{"formula": "hydrogen interstitial (H_i) in a-InGaZnO4 quenched at a rate of 3 K/ps", "case": "total charge -1, r(H–Zn)₁ = 1.59 Å, r(H–Zn)₂ = 2.19 Å, r(H···O) = 2.48 Å to the nearest O", "xc": "r2SCAN", "remark": "a learned potential made the glass; this method's wavenumbers just missed their lab check", "highest harmonic vibrational frequency of H [cm-1]": 1663, "QTAIM charge of H [e]": -0.43}
{"formula": "hydrogen interstitial defect in a-Ga-Zn-O, Ga/Zn = 2/1", "case": "total charge -1, r(H–Ga)₁ = 1.56 Å, r(H–Ga)₂ = 2.04 Å, r(H···O) = 2.35 Å to the nearest O", "xc": "r2SCAN", "remark": "a learned potential made the glass; this method's wavenumbers just missed their lab check", "highest harmonic vibrational frequency of H [cm-1]": 1955, "QTAIM charge of H [e]": -0.44}